Q: What does r²SCAN give for Pd3Cu2 (space group R-3m) (P = 8 GPa)?
A: The lowest zone-center optical phonon frequency (negative if imaginary) is 64.06 1/cm.

Q: What does PBEsol give for LaCd5 (space group P6/mmm) (cell parameters taken from LaAg5)?
A: The D(E) averaged from about 0.2 eV below to about 0.2 eV above E_F is 0.397 states/eV per atom, the Drude plasma energy ħω_p averaged over directions is 4.032 eV, the bare in-plane plasma frequency ω_p,ab is 3.815 eV, the c-axis unscreened plasma energy is 4.433 eV, the direction-averaged ρλ is 18.00 10⁻¹⁶ Ω m² and the ρλ figure of merit for basal-plane transport is 20.72 10⁻¹⁶ Ω m².

Task: estimate the r²SCAN result for V2Nb5 (space group R-3m).
Answer: D(E) averaged from about 0.2 eV below to about 0.2 eV above E_F 1.413 states/eV per atom

Task: estimate the AM05 result for SrMgAgSn2 (space group I-4m2) ([001] axis strained uniaxially by -1.5%).
Answer: D(E) averaged from about 0.2 eV below to about 0.2 eV above E_F 0.217 states/eV per atom, strain energy per atom 1.476 meV per atom and uniaxial stress (tension positive) -1.209 GPa

Q: What does TASK give for B1 lead selenide?
A: The computed E_g is 1.48 eV.
Measurements on it find a band gap of 0.26 eV (NaCl type, at L).

Task: estimate the HSE03 result for cesium tantalate (CsTaO3) (space group Cmmm).
Answer: computed lowest direct band-gap energy E_dir 3.446 eV

Q: What does Vashishta (force field) give for silica (SiO2) (space group P21/c) (under biaxial strain of +0.75% in the (100) plane)?
A: The mean biaxial stress (tension positive) is 0.571 GPa.

Q: What does HSE06 give for In4S2Te3Se (space group P1) (under biaxial strain of -2% in the (010) plane)?
A: The largest Te–ligand distance in the first coordination shell is 2.844 angstrom and the lattice strain Δd/d_0 of the (010) planes is 1.611 %.

Task: estimate the MEAM (force field) result for PdCu4 (space group I4/m) (+2.25% uniaxial strain along [001], other dimensions held) (remark: without LO-TO splitting).
Answer: highest optical phonon frequency at Γ 198 1/cm

Task: estimate the PBEsol result for Ba2PbSnSe3S (space group Pm) (+1% uniaxial strain along [001]) (remark: without LO-TO splitting).
Answer: highest optical phonon frequency at Γ 190 1/cm

Q: What does OFR2 give for Ti2NiAg (space group Fm-3m)?
A: The D(E) averaged from about 0.2 eV below to about 0.2 eV above E_F is 1.668 states/eV per atom and the average Fermi velocity is 2.277 10⁵ m/s.

Task: estimate the HSE06+D3 result for CaMgBiBr (space group R-3m).
Answer: computed E_g 1.96 eV